## BaPd4Si2 (space group P42/mnm)
DFT (r2SCAN) results
real permittivity ε′ at 633 nm: -5.4
imaginary part of the dielectric constant at a wavelength of 633 nm: 14

## Ba2Zn3Al4Sn (space group P-4m2)
DFT (r2SCAN) results
real permittivity ε′ at 633 nm: 1.9
imaginary part of the dielectric constant at a wavelength of 633 nm: 26